transition-state theory on HSE06-D3(BJ)//r2SCAN+rVV10 with a ωB97M-V cluster correction run on SiO2(101) (α-cristobalite, 4.9 single silanols/nm²), reaction O-H* + SnCl4 → O-SnCl3* + HCl (first ligand exchange), calculated in a cell of 1.63 square nanometers (remark: r2SCAN+rVV10 missed its lab check on barriers) finished: log10 of the pseudo-first-order rate constant (s⁻¹) for reaction of a free site with the gas at 1 Torr and 100 °C = -2.6, log10 of the pseudo-first-order rate constant (s⁻¹) for reaction of a free site with the gas at 1 Torr and 200 °C = -2.0, log10 of the pseudo-first-order rate constant (s⁻¹) for reaction of a free site with the gas at 1 Torr and 300 °C = -1.6, log10 of the pseudo-first-order rate constant (s⁻¹) for reaction of a free site with the gas at 1 Torr and 400 °C = -1.2, base-10 logarithm of the forward reaction rate constant (s⁻¹) from the adsorbed complex at 100 °C = 0.6, base-10 logarithm of the forward reaction rate constant (s⁻¹) from the adsorbed complex at 200 °C = 3.0
transition-state theory on HSE06-D3(BJ)//r2SCAN+rVV10 with a CCSD(T) cluster correction run on Si(100)-2×1 surface with one OH and one H per dimer and all OH groups aligned on one side of the row, reaction O-H* + Si2Cl6 → O-Si(SiCl3)Cl2* + HCl (first ligand exchange; SiCl3 = trichlorosilyl), calculated in a cell of 1.18 square nanometers (remark: r2SCAN+rVV10 missed its lab check on barriers; a higher saddle may lie on the way; a lower path may exist) finished: log10 of the pseudo-first-order rate constant (s⁻¹) for reaction of a free site with the gas at 1 Torr and 100 °C = 0.3, log10 of the pseudo-first-order rate constant (s⁻¹) for reaction of a free site with the gas at 1 Torr and 200 °C = 0.0, log10 of the pseudo-first-order rate constant (s⁻¹) for reaction of a free site with the gas at 1 Torr and 300 °C = -0.1, log10 of the pseudo-first-order rate constant (s⁻¹) for reaction of a free site with the gas at 1 Torr and 400 °C = -0.2, base-10 logarithm of the forward reaction rate constant (s⁻¹) from the adsorbed complex at 100 °C = 4.7, base-10 logarithm of the forward reaction rate constant (s⁻¹) from the adsorbed complex at 200 °C = 6.2